1. Si (silicon), interstitial vanadium atom, charge +1, spin 2, about D2d symmetry, nucleus: Si with 4 Si at 2.35 to 2.42 Å and 1 V at 2.75 Å, 2.75 Å from the atom with the most spin, mean of 2 alike: PBEsol on HSE06 geometries (remark: the ground state is unsure; not a gapped ground state in this method) spin density integrated over the atom's Voronoi cell 0.088 electrons